MgCd2Zn4Te7 [R3m, No. 160], Mg_{Zn}⁰ defect (site 4 of 4), 42-atom cell, from the pure elements / r²SCAN / defect formation enthalpy ΔHf: -1.0 eV
BaSn2Te3 [P-3m1, No. 164], (11-20) surface, 9.2 Å film / PBEsol / γ_surf: 0.3 J/m2
YSc2Te4 [C2/m, No. 12], (001) surface, 19.2 Å film / HSE03 / calculated bandgap: 0.0 eV
bixbyite lanthanum oxide, W_{La} defect (site 1 of 2), 1 in 16 / AM05 / net μ_spin per cell: 3 Bohr magnetons
Rb2MgFeH6 [P-3m1, No. 164], (11-20) surface, 6.0 Å film / HSE06 / calculated min. direct gap: 2.267 eV
SmPtSi [I4_1md, No. 109] / mTASK / net magnetic moment μ: 1.9 μ_B/atom
RbMgAgTe2 [I-4m2, No. 119], (100) surface, 6.7 Å film / HISS+SOC / electron affinity (EA): 2.9 eV
Sn2SiGeO8 [C2, No. 5], Sn_{i}⁰ defect, 24-atom cell / WC / calculated largest eigenvalue gap in the neighborhood of the Fermi level: 1.379 eV / calculated E_gap (HOMO-LUMO): 1.379 eV
FeZnSn2O6 [R3, No. 146], Co_{Fe} defect, 1 in 4 / r²SCAN (remark: doubtful: the cells may differ in a second way, such as a distortion that only some of them made, so their differences needn't come from the stated change) / lattice constant a: 5.317 angstrom / lattice parameter c: 14.08 angstrom / volume change per atom: -0.346 %
Ta5Nb3C2N2 [P3m1, No. 156] / r²SCAN / DOS within ~0.4 eV of EF: 0.370 states/eV per atom
MgNi5Te6 [P-31m] / PBEsol / calculated bandgap: 0.0 eV
CuFeSb [R3m], (11-20) surface, 4.1 Å film / PBEsol / DOS within ~0.2 eV of EF: 0.682 states/eV per atom / spin polarization ratio near the Fermi energy: -11.36 % / highest spin moment of any atom: 2.894 Bohr magnetons
CrTe2I [C2/m, No. 12], V_{Cr}⁰ defect, 24-atom cell / r2SCANh (remark: doubtful) / calculated largest eigenvalue gap in the neighborhood of the Fermi level: 0.267 eV / calculated E_gap (HOMO-LUMO): 0.267 eV / net μ_spin per cell: 12 Bohr magnetons / highest spin moment of any atom: 3.388 Bohr magnetons
Rh3Bi2Se2 [C2/m, No. 12] / optB86b-vdW (remark: doubtful: it includes the strain energy of another functional's geometry) / formation energy from the elements: -0.3 eV/atom
Pt6Ni5P [Immm, No. 71], Pd_{Ni} defect (site 3 of 3), 20% Pd / AM05 / DOS within ~0.4 eV of EF: 1.317 states/eV per atom / spin polarization ratio near the Fermi energy: -35.11 % / net μ_spin per cell: 3.486 Bohr magnetons / highest spin moment of any atom: 0.706 Bohr magnetons
CsRbO [R3m, No. 160] / LDA (remark: doubtful: it relaxed to a cell whose proportions differ from the given one's by over 8%) / elastic stiffness c44: 6.47 GPa / Hill-averaged Poisson ratio: 0.307
ordered chalcopyrite zinc tin phosphide, Mo_{Zn} defect, 1 in 8 / r²SCAN / lattice constant a: 5.658 angstrom / lattice parameter c: 11.33 angstrom / ⟨d⟩ from the doped site to its 4 NNs: 2.333 angstrom / volume change per atom: 0.459 %
HoCoGe2 [Cmcm, No. 63], (001) surface, 4.1 Å film / PBEsol / γ_surf: 1.3 J/m2
Ru (ruthenium) [R-3m, No. 166], V_{Ru}⁰ defect (site 1 of 2), 36-atom cell, from the pure elements / PET-OMAD-S (machine-learned potential) / defect formation enthalpy ΔHf: 2.9 eV
Hf2Co3Si4 [P2_1/c, No. 14] / PBEsol (remark: without LO-TO splitting) / highest phonon wavenumber at q = 0 (without LO–TO splitting): 456 1/cm
RuSn2 [I4/mcm, No. 140], Mn_{Ru} defect, 1 in 8 / r²SCAN / substitutional energy: -0.2 eV
Mg2Pt6B [Fm-3m] / r2SCAN+D3(BJ)-ATM / DOS within ~0.4 eV of EF: 0.460 states/eV per atom
Sr3GaO [Pm-3m, No. 221], V_{Ga}⁰ defect, 40-atom cell / r²SCAN / average outward displacement of the defect's nearest neighbors: 0.097 angstrom / maximum host-atom displacement: 0.097 angstrom
WGe2 [I4/mmm], Ag substituting for Ge, 1 in 18 / r²SCAN / lattice constant a: 3.323 angstrom / lattice parameter c: 8.261 angstrom / ⟨d⟩ from the doped site to its 10 NNs: 2.757 angstrom / volume change per atom: 0.929 %